Q: What does DFT (r2SCAN) give for an In atom (bonded to 6 O; 2.79 Å from the defect) at interstitial H (charge +1; as a hydroxyl; nearest metals Ga at 2.5 Å, Ga at 2.6 Å, Ga at 2.7 Å, In at 2.8 Å and Zn at 2.8 Å) in InGaZnO<sub>4</sub> quenched into the amorphous state at 270 K ps⁻¹ (remark: such values missed their lab check, which had only other elements; a learned potential made the glass)?
A: The ¹¹⁵In NQCC (C_Q) is 134 MHz and the electric field gradient asymmetry parameter is 0.38.